DFT results

Zn2BiBr [P3m1] was studied in DFT (LDA), where its average volume per atom equals 29.5 A^3/atom.

alpha-MgH2 [P4_2/mnm] was studied in DFT-PBE, where its calculated electronic band gap equals 3.71 eV.

Within GW (G0W0@PBE), zinc-blende CdS [F-43m] (at 4 GPa) is found to have a calculated minimum direct energy gap of 2.298 eV. In experiments on CdS (cubic, F-43m) at ambient pressure, the band gap is 2.48 eV.

AlGaB2N4 [P-42m] was studied in DFT (LDA), where its formation energy per atom equals -1.13 eV/atom.

MgCdSn2O6 [R3] was studied in DFT-PBE (remark: without LO-TO splitting), where its maximum zone-center phonon frequency (no LO-TO splitting) equals 589 1/cm.

AuReO4 [I41/a] (on the lattice of AgReO4) was studied in LAK, where its electron effective mass equals 0.63 m0.

Within GFN1-xTB (tight binding), wurtzite AlP [P63mc] is found to have an average volume per atom of 21.5 A^3/atom.

Within DFT-r2SCAN, ZnPdO2 [Pmna] is found to have a calculated electronic band gap of 1.23 eV.